Computed values

Cs2Li2Br3Cl in P4mm | GGA-PBEsol | theoretical bandgap 4.17 eV
BaCuNiAs2(100) surface in I-4m2, 6.3 Å thick film | DFT-LDA | near-Fermi-level density of states (DOS, window half-width ≈ 0.2 eV) 0.842 states/eV per atom